First-principles data

W self-diffusion along the Σ17 (530)[001] symmetric tilt grain boundary in bcc W | r2SCAN (remark: this method missed its lab check) | energy of formation of a W vacancy: 1.49 eV | SIA formation energy of W: 1.76 eV